Within RPBE//rev-vdW-DF2, SiCl3OCH(CH3)2 adsorbed on C49 TiSi2(021) with Si termination (a < c < b setting) (remark: the same calculation in rev-vdW-DF2 missed its lab check) is found to have a surface binding energy of the adsorbate, E_b (negative if bound) of 0.25 eV and an E_f vs. CH4(g), H2O(g), SiH4(g), HCl(g) and H2(g) of 0.01 eV.
Within HSE06//r2SCAN+rVV10, initially bare wurtzite ZnO(10-10), after adsorbing 0.7 HCl per nm² (1.34 nm² cell) is found to have an E_vac(modified) − E_vac(unmodified), each relative to the potential deep in the slab of 0.14 eV.
A surface O atom (bonded to Zn and Ga, and to Si of the adsorbate; 0.5 Å below the adsorbate-free surface's top heavy atom) beside reacted SiH2Cl2 (split into ClH2Si (on O) and Cl (on Ga)) on a-InGaZnO4 functionalized with OH at 6.9 groups/nm² (adsorbate coverage of 0.86 per nm²) was studied in r2SCAN+rVV10 (remark: one small patch, and a learned potential made the glass; the surface is metastable, as it has a lower form; other products may be lower), where its d(O–Zn) equals 1.94 Å, its d(O–Ga) equals 2.01 Å and its r(O_surf–Si_ads) equals 1.63 Å.
Within ωB97X-D3(BJ), the gas-phase protolysis Ni(CH2CHCH2)Cp + N2H4 → Ni(NH2NH)Cp + CH3CHCH2 is found to have an activation entropy ΔS‡ at 298 K and 1 bar for the singlet pathway from isolated reactants of -161.0 J/(mol K) and a ZPE correction to the singlet barrier height measured from the isolated reactants of -8.3 kJ/mol.
the gas-phase reaction As(SiMe3)3 → As(SiMe3)2 + SiMe3 was studied in a collision-limit estimate on ωB97M-V//PBE0-D3(BJ) (remark: not checked against measurements), where its upper bound on log10(k∞/s⁻¹) at 200 °C equals -13.2, its upper bound on log10(k∞/s⁻¹) at 300 °C equals -7.3 and its upper bound on log10(k∞/s⁻¹) at 400 °C equals -3.2.
Within HSE06-D3(BJ)//r2SCAN+rVV10 with a CCSD(T) cluster correction, the etch step (*O)3SiF + CHF3(g) → (*O)2SiF2 + *OCHF2 (CHF3 breaking the Si-O back bond) on α-cristobalite SiO2(101) at a single-silanol coverage of 4.9 groups/nm² (A_cell = 1.63 nm²) (remark: not checked against measurements) is found to have an adsorption energy E_ads before reaction (negative = exothermic) of -0.30 eV and a reaction energy ΔE_r (product relative to isolated reactants) of 0.43 eV.
Within HSE06 (partly with r2SCAN force constants) + T-matrix and Boltzmann transport, Fe replacing Ga (Fe_Ga) in alpha-Ga2O3 (neutral charge state, spin moment 5 μ_B, defect density 1×10²⁰ cm⁻³) (remark: the same calculation in r2SCAN missed its lab check; leaves out scattering by the defect's spin or reorientation) is found to have a phonon thermal conductivity normal to the c-axis at room temperature of 14.2 W/(m·K) and a κ_L ∥ c at room temperature of 15.6 W/(m·K).
Within transition-state theory on rev-vdW-DF2//r2SCAN+rVV10, the reaction Hf(NMe2)4 → C8H23HfN4* + H* (by C-H scission; Hf(NMe2)4 = tetrakis(dimethylamido)hafnium) at a full inhibitor layer of 1,3-dimethylimidazol-2-ylidene (bound by IMe → C5H7N2* + ½ H2; 3.8 per nm²) on clean ruthenium (0001) surface (in-plane cell area 1.57 nm², pressure of the gas 10 Pa) (remark: not checked against measurements; a higher saddle may lie on the way; a product has no bond to the surface, and might desorb; with estimated vibrations) is found to have a log10 of the net rate per site in s⁻¹ at 150 °C, ignoring competing reactions of -34.5, a log10 of the net rate per site in s⁻¹ at 250 °C, ignoring competing reactions of -29.2 and a log10 of the net rate per site in s⁻¹ at 350 °C, ignoring competing reactions of -25.5.
Sb replacing Si (Sb_Si) in hafnon (HfSiO4) was studied in r2SCAN with HSE06 band edges (remark: a further charge may be stable; this method missed its lab check), where its maximum stable charge state equals 1 e and its lowest thermodynamically stable charge state equals -1 e.
The reaction Ge2H6(g) → GeH3* + GeH3* (dissociative adsorption; GeH3 goes to the Si atom and GeH3 to the Ge atom) at two bonded surface atoms (bare Si and bare Ge) on otherwise hydrogen-terminated Si(110) surface (in-plane supercell area 1.25 nm²) was studied in RPBE//r2SCAN+rVV10 (remark: r2SCAN+rVV10 missed its lab check on barriers; other bonds change too; the product isn't quite the equation's), where its backward reaction barrier equals 0.65 eV.
the SnHI + H⁻ channel of DEA to gaseous SnH2I was studied in B2GP-PLYP-D3(BJ)//ωB97X-D3(BJ) (remark: not checked against measurements), where its 0 K thermochemical threshold energy equals 0.98 eV.
The reaction H* + H* → H2(g) (recombinative desorption) with one atom from each of two neighbouring top atoms that aren't dimerised (GeH-H and GeH-H) on H-covered Ge(001)-2×1, strained by −1.5% in its plane (2.48 nm² cell) was studied in transition-state theory on r2SCAN+rVV10 (remark: this method missed its lab check on barriers; a lower path may exist), where its lg(k/s⁻¹) at 300 °C equals -2.7, its lg(k/s⁻¹) at 400 °C equals 0.1 and its lg(k/s⁻¹) at 500 °C equals 2.1.
Within r2SCAN+rVV10 + harmonic transition-state theory on rescaled r2SCAN geometries and vibrations, H hopping between interstitial positions in tantalum nitride (Ta2N) (P-31m, No. 162) (tunnelling ignored, direction of most rapid transport, along the (001) planes, exposed to 1 bar of H2 gas, dilute limit assumed, formation of compounds disregarded) (remark: not checked against measurements; reaching this path from the most stable site may cost more) is found to have a log10 permeability in atoms/(m·s) at 100 °C of 8.5, a log10 permeability in atoms/(m·s) at 400 °C of 13.1 and a log10 permeability in atoms/(m·s) at 800 °C of 15.2.
Within rev-vdW-DF2, CH3C(C)C(CH)CH3 adsorption on Ru/Si-terminated CsCl-type RuSi(110) (remark: this method missed its lab check) is found to have a formation energy with CH4(g) and H2(g) as reference states of 5.91 eV.
an extra N atom in amorphous WN (in one cell, at the highest saddle of the easiest endless path, with nearby atoms W 1.95, W 2.01, W 2.08, N 2.16, W 2.26 Å away) was studied in r2SCAN (remark: a learned potential made the glass), where its imaginary vibrational frequency of N in the fixed host (lowest of three modes) equals 194 cm⁻¹, its middle of the three N normal-mode frequencies in a rigid host equals 664 cm-1 and its ω_max of the three N vibrational modes in the frozen-host approximation equals 814 cm-1.
the sulfur–chlorine neutral-atom pair in isolation (lowest-energy spin-unrestricted solution found) was studied in scalar-relativistic r2SCAN, where its ⟨S^2⟩ at 1.6 Å separation equals 0.76 and its ⟨S^2⟩ at 1.8 Å separation equals 0.76.
Within r2SCAN+rVV10//rev-vdW-DF2, Co(tmeda) adsorbed on Co(0001) (tmeda: tetramethylethylenediamine) (remark: the same calculation in rev-vdW-DF2 missed its lab check) is found to have a formation energy taking Co(s), CH4(g), NH3(g) and H2(g) as the reference states of 4.80 eV.
tetragonal (P42/nmc) ZrO2 with Mg on 3.12% of the cation sites and compensating vacancies on 1.56% of the O sites (clamped to the polar phase's (001) plane at -1% biaxial strain, in its own lowest orientation, one quasi-random Zr31MgO63 cell) was studied in HSE06 on r2SCAN+rVV10 geometries (remark: the same calculation in r2SCAN+rVV10 missed its lab check), where its relative energy with respect to the ferroelectric Pca2_1 film equals 21.1 meV per formula unit.
Within r2SCAN, P replacing Si paired with interstitial H (P_Si–H_i) in Si2N2O (Cmc2_1, No. 36) (net charge -2 e) is found to have a Bader charge on a single Si atom at 3.0 Å from the defect centre of 3.12 e, a Bader charge on a single N atom at 3.1 Å from the defect centre of -2.31 e, a Bader charge on a single Si atom at 3.5 Å from the defect centre of 3.09 e, an O Bader charge averaged over 2 atoms located 3.6 Å from the center of the defect of -1.65 e, a Bader charge on a single O atom at 4.2 Å from the defect centre of -1.65 e and a Bader charge on a single N atom at 4.3 Å from the defect centre of -2.30 e.
Within harmonic transition-state theory on rev-vdW-DF2, the reaction SiCl2(CH3)2* → SiCl(CH3)2* + Cl* on Ir(111) (remark: this method missed its lab check on barriers) is found to have a log10(k_f/s⁻¹) at 200 °C of 6.6, a log10(k_f/s⁻¹) at 300 °C of 7.5, a log10(k_f/s⁻¹) at 400 °C of 8.2, a log10 k_b (s⁻¹ per site, unit coverages) at 300 °C of -2.2 and a base-10 logarithm of the reactive sticking coefficient at 300 °C of -4.0.
Within RPBE//r2SCAN+rVV10, the ligand transfer F* + SiCl3(CH3) → Cl* + SiFCl2(CH3), which hands Cl to a top Al atom (originally bonded to 3 O and 3 F) on fluorinated α-Al2O3(0001), with 15.3 F per nm² (1.37 nm² cell) (remark: not checked against measurements; a surface atom is also pulled from its site; the product has a lower form) is found to have a net reaction energy including product desorption, relative to the separated reactants of 1.51 eV and an E_des of the gaseous product of -0.19 eV.
an interstitial of S within the atomic layer of unsupported monolayer 2H-WSSe (Janus) was studied in r2SCAN+rVV10, where its equilibrium charge state at midgap equals 0.00 e.
The reaction HfCl4 → HfCl3* + Cl* at a full inhibitor layer of benzotriazole (bound by benzotriazole → C6H4N3* + ½ H2; 4.7 per nm²), less one molecule per cell, on clean copper (111) surface (in-plane cell area 1.48 nm²) was studied in r2SCAN+rVV10 (remark: the inhibitors move aside, over an unknown barrier), where its reacting Hf···Cl separation at the transition state equals 3.44 Å, its reacting Hf···Cu separation at the transition state equals 2.88 Å and its reacting Cl···Cu separation at the transition state equals 2.69 Å.
Within DD-PBE0, fluorine substituting for oxygen in amorphous indium zinc oxide with In:Zn = 2:1 (on a fourfold-coordinated O site with In (2.11, 2.14, 2.16 Å) and Zn (2.39 Å) neighbors in the pristine host) (remark: a learned potential made the glass; not checked against measurements; one site in one model) is found to have an O-vacancy filling reaction energy vs. ½F2 (q_empty = 0, q_filled = +1, E_F at CBM, favorable below zero) of -5.23 eV and an O-vacancy filling reaction energy vs. ½F2 (q_empty = +2, q_filled = +1, E_F at CBM, favorable below zero) of -3.83 eV.